{"compound": "KLi2SbI6", "space_group": "R-3", "method": "r2SCAN+rVV10", "atomic volume [Å³/atom]": 39.0}
{"compound": "monoclinic Sr3Cu3(PO4)4", "space_group": "C2/c", "method": "r2SCAN+U", "atomic volume [Å³/atom]": 13.2}